Computed values

At the DFT-r2SCAN level, Ba3 Ca2 N6 Si2 (C2/c, no. 15) shows an electron density-of-states effective mass of 0.60 m₀, a N_c at 300 K of 1.2e+19 cm⁻³, an energy separation to the next conduction band of 0.48 eV, a m_h* of 1.8 m₀, a m*_DOS,h of 2.5 m₀ and a hole effective density of states (Nv) at 300 K of 1e+20 cm⁻³.